Q: What does r²SCAN+rVV10 give for InGaAl₂Sb₄ [P4̄2m, tetragonal]?
A: The bulk elastic modulus is 54 GPa.

Q: What does PBEsol give for Li3NiIr5Zn [Cm]?
A: The bulk elastic modulus is 197 GPa.

Task: estimate the r2SCAN result for Na₂NiF₄ [Pbam, orthorhombic].
Answer: bulk elastic modulus 64 GPa

Q: What does PBEsol give for Nb2Tc2C3 [C2/m]?
A: The bulk elastic modulus is 249 GPa.

Task: estimate the r2SCAN result for MgBe3Se4 [I-42m].
Answer: bulk elastic modulus 70 GPa

Q: What does r2SCAN give for KNbO₂ [P6₃/mmc, hexagonal]?
A: The bulk elastic modulus is 154 GPa.

Q: What does r2SCAN give for Na₂Sn₂O₃ [I2₁3, cubic]?
A: The bulk elastic modulus is 33 GPa.

Q: What does r2SCAN give for MnBe₂Al₄ [Cmcm, orthorhombic]?
A: The bulk elastic modulus is 104 GPa.

Task: estimate the r2SCAN result for CaTiVCo₂Sb₃ [P3m1, trigonal].
Answer: bulk elastic modulus 97 GPa

Task: estimate the r²SCAN+rVV10 result for Rb7NbBi2Sb2 [Imma].
Answer: bulk elastic modulus 11 GPa

Q: What does r2SCAN give for Sc₂W₃O₁₂ [Pbcn, orthorhombic]?
A: The bulk elastic modulus is 35 GPa.

Q: What does r2SCAN give for PdIn [Pm3̄m, cubic]?
A: The bulk elastic modulus is 134 GPa.

Task: estimate the r²SCAN+rVV10 result for LiBiTe2 [Fd-3m].
Answer: bulk elastic modulus 34 GPa

Q: What does r²SCAN+U give for LiCu3Hf2O6 [C2/m]?
A: The bulk elastic modulus is 105 GPa.

Task: estimate the r2SCAN result for Lu2Be2CoGaO8 [P21/c].
Answer: bulk elastic modulus 195 GPa

Q: What does r2SCAN give for BaAl₄SnTe₈ [C2, monoclinic]?
A: The bulk elastic modulus is 18 GPa.

Q: What does r2SCAN give for Ag₂InGaTe₃Se [P1, triclinic]?
A: The bulk elastic modulus is 46 GPa.

Q: What does r2SCAN give for Li3MgHf8Zr4N16 [I4/mmm]?
A: The bulk elastic modulus is 252 GPa.

Q: What does r²SCAN+rVV10 give for Sb3AsO6 [Pc]?
A: The bulk elastic modulus is 21 GPa.

Q: What does PBEsol give for VCoB [P-62m]?
A: The bulk elastic modulus is 293 GPa.

Q: What does r2SCAN give for TaBi7H2 [C2/m]?
A: The bulk elastic modulus is 30 GPa.

Task: estimate the r²SCAN+rVV10 result for Li₃Ti₃VPt₄In₄ [R3m, rhombohedral].
Answer: bulk elastic modulus 133 GPa

Q: What does r2SCAN give for Na₂MgNbS₂F₃ [P6̄m2, hexagonal]?
A: The bulk elastic modulus is 73 GPa.

Q: What does r²SCAN+rVV10 give for LiWAs [F4̄3m, cubic]?
A: The bulk elastic modulus is 118 GPa.